DFT results

## tetragonal TlSe [I4/mcm], (101) surface, 10.8 Å film
r2SCAN results
VBM depth below vacuum: 5.06 eV